rutile SnO2 in P42/mnm, tetragonal, nitrogen substitutional on oxygen, charge +3, spin 1, about C1 symmetry, nucleus: Sn with 4 O at 1.92 to 2.07 Å and 1 N at 2.22 Å, 2.22 Å from the atom with the most spin
functional: r²SCAN on HSE06 geometries
remark: this charge is never the stable one; the isotropic part lacks core polarization
isotropic ¹¹⁹Sn hyperfine coupling constant A_iso: -107 MHz
axial component b of the tin-119 hyperfine tensor (A∥ = A_iso + 2b): -19.3 MHz